Simulation summary

According to r²SCAN, Sn2GeF6 [P-1] has a magnetization M of 0.00 μ_B/atom. At the GGA-PBEsol level, cubic Ni₆Sc₃Si₂ [Im-3m, #229] shows a magnetization M of 0.00 μ_B/atom. According to r²SCAN, Sr4CaO5 [P63/mmc] has a magnetization M of 0.00 μ_B/atom. At the r²SCAN level, Zn3OH2(OH)2 [Imm2] shows a magnetization M of 0.00 μ_B/atom. At the r²SCAN level, filled skutterudite SnCo₄Sb₁₂ shows a magnetization M of 0.00 μ_B/atom. According to r²SCAN+rVV10, monoclinic BiK₂S₂ [P2₁/c, #14] has a magnetization M of 0.00 μ_B/atom. At the r²SCAN level, hexagonal Ti₄C₃Te [P6₃/mmc, #194] shows a magnetization M of 0.00 μ_B/atom. At the r²SCAN level, orthorhombic CoTc₂MoTh₂Si₄ [Ibam, #72] (remark: the magnetic order is undecided) shows a magnetization M of 0.11 μ_B/atom.